According to r2SCAN meta-GGA, Ba2PdAu7 in P-4m2 has an intraband plasma frequency of 3.21 eV, a root-mean-square Fermi velocity of 7.02 ×10⁵ m/s, a ρλ of 35.6 ×10⁻¹⁶ Ω m², a min. plasma freq. of 2.90 eV, a max. plasma freq. of 3.35 eV and a ρ × λ (best axis) of 34.7 ×10⁻¹⁶ Ω m². At the r2SCAN+SOC level, LiMn(SO4)(OH) in P21/c shows an anisotropy constant K of 0.037 MJ/m³ and a magnetocrystalline anisotropy energy of 0.022 meV per magnetic atom.